1. tetragonal CrFe$_{2}$ZnN [No. 123]: DFT (PBEsol) C13 113.3 GPa, C33 530.4 GPa, C44 111.3 GPa, maximum site-projected spin moment 1.018 Bohr magnetons, ν$_{VRH}$ 0.238, polycrystalline longitudinal elastic wave velocity v$_{l}$ 6.979 km s⁻¹
2. PbCdSSe [P3m1]: DFT (PBEsol) C13 36.69 GPa, C33 75.29 GPa, C44 14.06 GPa, ν$_{VRH}$ 0.351, polycrystalline longitudinal elastic wave velocity v$_{l}$ 3.301 km s⁻¹, polycrystalline shear wave velocity 1.582 km s⁻¹